DFT results

compound  space group  system  method  remark  p contribution to the site's PAW-sphere spin magnetisation [electrons]
beta-silicon nitride  -  pair made of a N monovacancy and an O substitutional on N, charge +1, spin 1/2, on the N site with 3 Si at a mean 1.73 Å and the N site with 3 Si at a mean 1.74 Å, about Cs symmetry, nucleus: N with 3 Si at 1.75 to 1.77 Å, 3.89 Å from the atom with the most spin  HSE  this charge is never the stable one  0.002
alpha-aluminum oxide  -  pair made of an Al monovacancy and a F substitutional on O, charge -1, spin 1/2, about C1 symmetry, nucleus: O with 3 Al at 1.87 to 1.94 Å, with the most spin  HSE  -  0.651
quartz (silicon dioxide)  P3₂21, No. 154  pair made of the Cu interstitial and a N substitutional on O, charge -1, spin 1/2, about C1 symmetry, nucleus: O with 2 Si at 1.61 to 1.62 Å, 3.11 Å from the atom with the most spin  HSE  this charge is never the stable one  0.003
monoclinic hafnia  -  Ru substitutional on Hf, charge +2, spin 1, about C1 symmetry, nucleus: O with 1 Ru at 2.03 Å and 3 Hf at 2.22 to 2.35 Å, 2.03 Å from the atom with the most spin  HSE  -  0.056